crystal & symmetry & system & theory & magnetic moment [μB per atom] \\
\hline
rhombohedral intermetallic Fe5Al2(0001) & R-3m, No. 166 & 11.6 Å film & HSEsol & 1.95 \\
tetragonal intermetallic CoNi4 & I4/m, No. 87 & - & PBEsol+SOC & 0.82 \\
U2N2Te & I4/mmm & - & LDA & 0.79 \\
NaCl-type AmP & - & - & HSE & 3.00 \\
tetragonal intermetallic Ni2AuIn(1 0 0) & I-4m2, No. 119 & 3.8 Å film & r²SCAN & 0.29 \\
L21 AlCu2Mn(1 1 0) & - & 6.2 Å film & GGA-PBEsol & 0.92 \\
tetragonal strontium manganese germanide SrMnGe(1 0 0) & P4/nmm, No. 129 & 9.9 Å film & HSE & 1.24 \\
rhombohedral cesium praseodymium sulfide CsPrS2(11-20) & R-3m, No. 166 & 4.2 Å film & GGA-PBEsol & 0.50 \\
Zr2CoS4 & Cm & (010) surface, 3.6 Å film & GGA-PBEsol & 0.14 \\
hexagonal intermetallic MoCo5(10-10) & P-62m, No. 189 & 7.5 Å film & r²SCAN & 1.31 \\
Ru2CoNi & P-6m2 & - & OFR2 & 0.22 \\
orthorhombic manganese cobalt aluminum boride Mn2CoAl2B2(1 0 0) & Cmmm, No. 65 & 4.3 Å film & r2SCAN+rVV10 & 1.05 \\
tetragonal VGeO4(1 1 0) & I41md, No. 109 & 6.6 Å film & WC & 0.17 \\
monoclinic intermetallic La3FeAu & C2/m, No. 12 & - & r2SCAN+rVV10 & 0.46 \\
rhombohedral potassium samarium sulfide KSmS2 & R-3m, No. 166 & - & HSE & 1.25 \\
tetragonal Mn2Sc2CSi2(1 0 0) & I4/mmm, No. 139 & 9.4 Å film & HSE & 1.07 \\